First-principles data

| formula | symmetry | system | lab value | method | remark | result |
|---|---|---|---|---|---|---|
| LaMn3AlN4 | P4/mmm | - | - | DFT-r2SCAN | - | maximum on-site magnetic moment 2.85 μB; μ_0M_s 0.00 T; absolute value of the spin polarization at EF 0.00 % |
| Sc3NbN4 | P-3m1 | - | - | DFT-r2SCAN | - | magnetic moment per atom 0.00 Bohr magnetons per atom |
| Pd3Au5 | P-6m2, no. 187 | - | - | a learned potential, quasi-harmonic to first order, on a structure that the potential relaxed and DFT didn't | - | linear thermal expansion coefficient αc at room temperature calculated with a machine learning interatomic potential 9.2 ppm/°C |
| ZrNH | F-43m, no. 216 | - | - | DFT-r2SCAN | - | density 5.62 g/cc; energy relative to competing phases 28 meV atom⁻¹; cohesive energy per atom 5.57 eV per atom |
| ZnBeTe2 | Pca21, no. 29 | - | - | r2SCAN+rVV10 | - | density 5.46 g/cc; energy relative to competing phases 8 meV atom⁻¹; cohesive energy per atom 3.13 eV per atom |
| Li5InTe4 | P-42m, no. 111 | - | - | r2SCAN+rVV10 | - | formation energy from the elements -0.93 eV per atom |
| (01-12) KNaMoO4 surface | P3m1, no. 156 | - | - | DFT-r2SCAN | perhaps lowered by a distortion | γ_surf 0.35 J/m2 |
| LaCu3AlTc3O12 | P21/m, no. 11 | - | - | r2SCAN+U | - | magnetisation with non-collinear order allowed 0.10 T; net moment per magnetic atom from an unconstrained noncollinear calculation 0.30 μB |
| InSe | P42/m | - | InSe (phase not stated): density = 5.55 g/cm³ | r2SCAN+rVV10 | - | density 4.51 g/cc; energy relative to competing phases 50 meV atom⁻¹; cohesive energy per atom 3.28 eV per atom |
| ThHf2Fe9 | R-3m | - | - | DFT-r2SCAN | - | formation energy from the elements -0.13 eV per atom |
| Ag2TaSbO6 | P21/c, no. 14 | - | - | r2SCAN+rVV10 | - | cell volume per atom 11.9 Å³/atom |
| BeP2S6 | Fdd2, no. 43 | - | - | DFT-r2SCAN | - | cell volume per atom 21.1 Å³/atom |
| Cr3Ni3Pd | Imm2, no. 44 | spin-paired calculation | - | DFT-r2SCAN | - | density 9.10 g/cc; cohesive energy per atom 3.82 eV per atom; DOS at the Fermi level 1.196 per eV per atom |
| ZnNiFeGaO5 | Pm | - | - | r2SCAN+U | - | calculated E_gap 1.99 eV |
| ZrNO4 | C2/m | - | - | r2SCAN+rVV10 | - | magnetic moment per atom 0.00 Bohr magnetons per atom |
| Cr3GeC | Cmcm | j: 0.55, double counting: fixed, bands: pbesol, kelvin: 600 | - | PBEsol+DMFT at 600 K with J = 0.55 eV and a fixed double counting | - | DMFT magnetic-ion character of the band-edge states (lesser of the two edge values, 0 if there is no gap or a broad band defines it) 0.00 % |
| Cu3SnO4 | P21/c, no. 14 | - | - | r2SCAN+rVV10 | the magnetic order is undecided | maximum on-site magnetic moment 0.58 μB; μ_0M_s 0.13 T; absolute value of the spin polarization at EF 97 %; energy gain of the FM state over the most stable alternative spin configuration 0.0 meV per magnetic atom |
| VMn2Co3B3 | Pmma | - | - | DFT-r2SCAN | - | energy gain of the FM state over the most stable alternative spin configuration 58 meV per magnetic atom |
| MnFeO2(OH) | P63mc | - | - | r2SCAN+U+rVV10 | - | calculated E_gap 0.85 eV |
| Ba2TaO5 | P21, no. 4 | - | - | DFT-r2SCAN | - | density 6.93 g/cc; energy relative to competing phases 32 meV atom⁻¹; cohesive energy per atom 6.31 eV per atom |
| NaCo2Se2 | I4/mmm, no. 139 | - | - | DFT-PBEsol | - | calculated E_gap 0.00 eV |
| yuanjiangite (AuSn) | - | - | Young's modulus = 87 GPa (δ, bulk specimen, nanoindentation) | DFT-r2SCAN | - | shear modulus 23 GPa; Young's modulus of elasticity 64 GPa |
| VAu4 | I4/m, no. 87 | - | - | DFT-r2SCAN | - | cell volume per atom 17.0 Å³/atom |
| lithium nitrate | P6122, no. 178 | start: r²SCAN | - | GW (G0W0 from r2SCAN) | - | calculated E_gap 8.94 eV |